Simulation summary

* BiITe/PtSe2 van der Waals heterostructure: r²SCAN+rVV10 with HSE06 band edges conduction band step from the bottom layer to the top layer -0.705 eV